First-principles data

- SnBa2I6 (R-3m): LDA electron effective mass 0.46 m0
- Tl2NiCl5 (I4mm): LDA electron effective mass 1.40 m0
- Cu2InGaS4 (I-42m), at 1.5 GPa: PBEsol electron effective mass 0.08 m0
- Y2SeH4 (R-3m): vdW-DF-C09 electron effective mass 0.52 m0
- zircon-type VYO4, +2% biaxial strain in the (100) plane: PBEsol electron effective mass 1.13 m0
- HfCrNaTe4 (Cm): r2SCAN (remark: doubtful: the gap is so narrow that the bands may be inverted) electron effective mass 0.51 m0
- BaCaMnO4 (I4mm), +1.5% uniaxial strain along [001], other dimensions held: r2SCAN (remark: doubtful) electron effective mass 0.41 m0
- Sr2SiH8 (C2/m): optB88-vdW electron effective mass 1.22 m0